formula & space group & system & method & remark & result & experiment \\
\hline
Ti3Nb2Mn7 & P-3m1 & - & r2SCAN & - & mass density 6.75 g cm⁻³; E_coh 4.16 eV atom⁻¹; D(EF) 0.82 per eV per atom & - \\
rutile magnesium difluoride & - & - & r2SCAN+U & - & magnetization M 0.0 μB/atom & - \\
FeTiO3F & Pc, No. 7 & - & r2SCAN+U & not an altermagnet & maximum spin polarization of the current over all directions 0.00 %; maximal altermagnetic spin-splitting energy 0.00 eV; mean altermagnetic band splitting 0.000 eV & - \\
Y4GaN5 & P1, No. 1 & - & r2SCAN & - & magnetization M 0.0 μB/atom & - \\
MnRhZnAl2 & I4mm, No. 107 & - & r2SCAN & - & mass density 6.73 g cm⁻³; E_coh 4.00 eV atom⁻¹; D(EF) 0.197 per eV per atom & - \\
Cr5S8 & C2/m, No. 12 & - & r2SCAN+rVV10 & - & average volume per atom 17 Å^3/atom & - \\
SmGdCrNiSi4 & Pmmn & (102) surface & r2SCAN & - & surface formation energy 1.6 J/m² & - \\
Mo3O5 & P-3c1 & - & r2SCAN+U & - & largest local moment 1.69 μB; magnetization 0.00 T & - \\
ScMn2Ir3Si3 & Pnma, No. 62 & - & r2SCAN & - & compression modulus 175 GPa & - \\
germanium(IV) selenide & P-3m1, No. 164 & - & r2SCAN+rVV10 & - & mass density 5.55 g cm⁻³; E_coh 3.33 eV atom⁻¹; D(EF) 0.075 per eV per atom & GeSe2 (layered, α-GeS2 type, P21/c): density 4.39 g/cm³; GeSe2 (phase not stated): cohesive energy 3.14 eV per atom (heats of formation) \\
CaReO3 & Pnma, No. 62 & - & r2SCAN & - & formation energy per atom -2.3 eV atom⁻¹ & - \\
CaSc5Mn3 & P2/m, No. 10 & - & r2SCAN & - & average volume per atom 23 Å^3/atom & - \\
NiB3 & Pm-3 & compare: mixture & BEEF-vdW against the same mixture relaxed again & - & E(compound) − E(competing-phase mixture) in BEEF-vdW 43 meV atom⁻¹ & - \\
Ti6IrCu & C2/m, No. 12 & - & r2SCAN & - & formation energy per atom -0.3 eV atom⁻¹ & - \\
Cs2KNbSe4 & P212121, No. 19 & - & HSEsol & - & computed Eg^dir 2.87 eV; computed Eg^SOC 2.84 eV; mass density 4.08 g cm⁻³; decomposition energy (negative if stable) 4 meV atom⁻¹ & - \\
CsNa5Te3 & P42/mnm, No. 136 & - & HSEsol & - & computed Eg^dir 2.30 eV; computed Eg^SOC 2.07 eV; mass density 3.15 g cm⁻³; decomposition energy (negative if stable) 99 meV atom⁻¹ & - \\